Computed values

DFT-PBEsol predicts that MgAl2Se4 [I-42m] has an elastic tensor component C33 of 48.16 GPa, an elastic tensor component C44 of 20.11 GPa and a Voigt-Reuss-Hill Poisson ratio ν_VRH of 0.299.

SCAN+rVV10 predicts that MgCdZn5O7 [R3m] has an electron effective mass m* of 0.19 m_e.

DFT-r2SCAN predicts that Sc3GeSe2 [Immm] (remark: without LO-TO splitting) has an ω_max(Γ) of 256 cm^-1.

rVV10 gives CuSiO3 [Pmma] (under biaxial strain of +1% in the (001) plane) (remark: not the ground state) a net spin moment of 0.20 Bohr magnetons per atom.